Simulation summary

hexagonal SeZn (-1.5% (0001) biaxial strain) was studied in GLLB-SC, where its calculated Eg equals 2.2 eV. Experiment gives unstrained SeZn (wurtzite, P63mc) a band gap of 2.8 eV (0 K, direct). Within LDA, HfS8Sn2V (C2/m) is found to have a calculated Eg of 0.0 eV.